Calculated properties

The reaction [C4H9O3P]H* + HfCl4 → [C4H9O3P]HfCl3* + HCl at a full inhibitor layer of butylphosphonic acid (bound by BuPO3H2 → PC4H10O3* + ½ H2; 5.6 per nm²) on bare TiN(100) slab (in-plane cell area 1.78 nm², pressure of the gas 10 Pa) was studied in transition-state theory on optB88-vdW//r2SCAN+rVV10 (remark: not checked against measurements; from a constrained structure, not a true saddle; with estimated vibrations), where its log10 of the reactive sticking probability at 250 °C equals -50.5.

the gas-phase dissociative ionization e⁻ + TaCl4(NEt2) → TaCl4⁺ + NEt2 + 2 e⁻ was studied in B2GP-PLYP-D3(BJ)//ωB97X-D3(BJ) (remark: not checked against measurements), where its thermochemical reaction threshold ΔE(0 K) equals 10.59 eV.

Within RPBE//rev-vdW-DF2, IrF6 on Al/Ir(111) at an Al precoverage of 11.6 atoms/nm² (simulation cell of 1.03 nm² in the surface plane) (remark: the same calculation in rev-vdW-DF2 missed its lab check on clean surfaces; the surface itself rearranges; an adsorbed state may be short-lived; it may split as it lands; the search may have missed a lower arrangement of the layer) is found to have an adsorption energy E_ads (negative = bound) of -5.66 eV.

Within HISS, Cl on O's site in amorphous In-Ga-Zn oxide (In:Ga:Zn = 1:3:2) (at an O site originally bonded to Ga at 1.85 Å, In at 2.06 Å, In at 2.12 Å, Zn at 2.47 Å, Fermi level at the conduction band minimum, against ½Cl2 and ½O2) (remark: a learned potential made the glass; not checked against measurements; one site in one model; includes a lasting rearrangement of the glass) is found to have a ΔE_f (charge -1) of 2.22 eV.

HCOOH adsorbed on dried amorphous SiO2, with strained, exposed Si and 1.4 free OH per nm² (coverage 0.69 per nm², intact) was studied in HSE06-D3//r2SCAN+rVV10 (remark: the same calculation in r2SCAN+rVV10 missed its lab check; one small patch, and a learned potential made the glass; the surface is metastable, as it has a lower form; at best metastable, as a reacted form is lower in r2SCAN+rVV10), where its adsorption energy (negative if bound) equals -0.95 eV.

An O vacancy (charge +1; the missing O was bonded to 3 In and 1 Ga; nearest metals In at 2.1 Å, In at 2.1 Å, Ga at 2.4 Å, In at 2.6 Å and In at 3.6 Å) in a-InGaO (In:Ga = 3:1) was studied in HSE06 on r2SCAN geometries (remark: not checked against measurements; a learned potential made the glass; it may ionize in a larger cell; this form is never the stable one in HSE06), where its rms EPR linewidth ΔB_rms (whole pattern, In, Ga and H hyperfine structure) equals 264.9 mT, its square root of the second central moment of the full EPR spectrum due to In, Ga and H hyperfine interactions without the nucleus contributing most equals 88.5 mT and its effective fraction of the ~180-atom cell over which the spin is delocalised (participation ratio) equals 0.054.

Within harmonic transition-state theory on optB88-vdW//rev-vdW-DF2, the reaction CHC* → CH* + C* on Co/Si-terminated CoSi(100) precovered with 12.8 Si per nm² (1.17 nm² cell) (remark: the same calculation in rev-vdW-DF2 missed its lab check on clean surfaces' barriers; the surface itself rearranges; the barrier may be too high, as the path starts above the reactants' lowest state; the products may have a lower form, or attract) is found to have a log10 of the reverse rate coefficient in s⁻¹ per surface site at 300 °C, for unit coverages of the reacting species of 6.2.

The reaction Sr* + 2 F* + 2 Sn(acac)2(g) → Sr vacancy + Sr(acac)2(g) + 2 SnF(acac)(g) at a top Sr atom (originally bonded to 7 F) on SrF2(111) facet (lateral cell area of 1.29 nm²) was studied in HSE06-D3(BJ)//r2SCAN+rVV10 (remark: r2SCAN+rVV10 missed its lab check on which materials etch), where its overall energy of reaction per atom etched equals 5.11 eV.